Computed values

Formula & Space group & Case & Method & Result \\
\hline
β-Mn-type Al₂Mo₃C & - & -0.8% axial strain in the [111] direction & PET-MAD-S 1.6 (machine-learned potential) & strain energy 0.976 meV/atom; σ (uniaxial, tension positive) -2.913 GPa \\
CaIn2SiO6 & Cc & -1.2% biaxial strain in the (001) plane & PET-OMAD-S (machine-learned potential) & strain energy 2.026 meV/atom; average in-plane stress (σ_xx + σ_yy)/2 (tensile > 0) -2.128 GPa \\
monoclinic Sc₅GeSeS₄ & No. 12 & +3.6% (010) biaxial strain, out-of-plane dimension fixed & MACE-MPA-0 (machine-learned potential) & strain energy 24.60 meV/atom; average in-plane stress (σ_xx + σ_yy)/2 (tensile > 0) 4.911 GPa \\
CuPTe3 & P42/mnm & -0.75% biaxial strain in the (001) plane & MACE-MPA-0 (machine-learned potential) & strain energy 0.188 meV/atom; average in-plane stress (σ_xx + σ_yy)/2 (tensile > 0) -0.138 GPa \\
cubic Ga₂ZnSe₄ & No. 227 & -3% axial strain in the [110] direction & r2SCAN & strain energy 5.431 meV/atom; σ (uniaxial, tension positive) -2.701 GPa \\
chalcopyrite AlAgSe₂ & No. 122 & +1% [001] uniaxial strain, lateral dimensions fixed & WC & strain energy 0.529 meV/atom; σ (uniaxial, tension positive) 0.719 GPa \\
trigonal Te & No. 152 & [112̄0], [11̄00] shear strain component = +5.4% & r²SCAN+D3(BJ) & strain energy 3.839 meV/atom; shearing stress 0.666 GPa \\
cubic Fe₄TiMg & No. 216 & +1% axial strain in the [111] direction & LDA & strain energy 1.070 meV/atom; σ (uniaxial, tension positive) 2.803 GPa \\